Calculated properties

HfRhSn(20$\bar{2}$1) surface in No. 189 / r2SCAN meta-GGA / surface energy per unit area: 1.51 J/m²
TbBiO$_2$Cl$_2$(001) surface in No. 99 / r²SCAN+rVV10 / surface energy per unit area: 0.47 J/m²
Ti$_3$Nb$_2$C$_4$(001) surface in No. 12 / r2SCAN meta-GGA / surface energy per unit area: 2.49 J/m²
Pd$_5$Te$_6$(10$\bar{1}$) surface in No. 12 / r2SCAN meta-GGA / surface energy per unit area: 0.36 J/m²
LiRhGe$_4$(103) surface in No. 140 / r²SCAN+rVV10 / surface energy per unit area: 1.04 J/m²
Bi$_3$RuNb$_{12}$O$_{36}$(10$\bar{1}$) surface in No. 1 / r2SCAN meta-GGA (remark: may be polar) / surface energy per unit area: 0.90 J/m²
CaCu3Mn2Ru2O12 in Pn-3, (110) surface / r2SCAN meta-GGA / surface energy per unit area: 1.41 J/m²
Nb$_5$Si$_3$ (pentaniobium trisilicide) in No. 140, (211) surface / r2SCAN meta-GGA / surface energy per unit area: 2.63 J/m²
NaSr$_{15}$Co$_8$Nb$_8$O$_{48}$(100) surface in No. 216, spin-unpolarized / r²SCAN+U / surface energy per unit area: 1.31 J/m²
sillenite Bi$_{12}$GaO$_{20}$(211) surface / r2SCAN meta-GGA / surface energy per unit area: 0.46 J/m²
Mo$_3$Zn$_2$N(210) surface in No. 213 / r²SCAN+rVV10 / surface energy per unit area: 2.66 J/m²
orthorhombic MnNiGe in Pnma, (101) surface / r2SCAN meta-GGA / surface energy per unit area: 1.38 J/m²
CsHgSbSe3 in Cmc21, (110) surface / r²SCAN+rVV10 / surface energy per unit area: 0.29 J/m²
Sn$_5$Te$_7$(101) surface in No. 12 / r²SCAN+rVV10 / surface energy per unit area: 0.29 J/m²
Na$_8$Tl$_7$Ni$_8$GeF$_{48}$(001) surface in No. 5 / r2SCAN meta-GGA / surface energy per unit area: 0.28 J/m²
Ba$_7$CaPt$_8$Te$_8$O$_{48}$(10$\bar{1}$1) surface in No. 149 / r2SCAN meta-GGA (remark: may be polar) / surface energy per unit area: 1.05 J/m²
ScPd$_7$Si$_2$(112) surface in No. 139 / r2SCAN meta-GGA / surface energy per unit area: 1.70 J/m²
BiMg$_4$Ga$_7$Sn$_4$N$_{16}$(114) surface in No. 82 / r2SCAN meta-GGA / surface energy per unit area: 1.53 J/m²
tetragonal tantalum(111) surface in No. 136 / r2SCAN meta-GGA / surface energy per unit area: 2.83 J/m² [experiment: Ta (bcc, Im-3m): mean surface energy 2.8 J/m²]
SnPOF$_7$(101) surface in No. 61 / r²SCAN+rVV10 / surface energy per unit area: 0.16 J/m²
stannite Cu2HgSiTe4 in I-42m, (102) surface / r²SCAN+rVV10 / surface energy per unit area: 0.48 J/m²
ZrCoCu(011) surface in No. 63, spin-unpolarized / r2SCAN meta-GGA / surface energy per unit area: 1.92 J/m²
RbV$_3$O$_8$(001) surface in No. 11 / r2SCAN meta-GGA / surface energy per unit area: 0.20 J/m²
Ta3Se4 in P63/m, (41-50) surface / r2SCAN meta-GGA / surface energy per unit area: 0.72 J/m²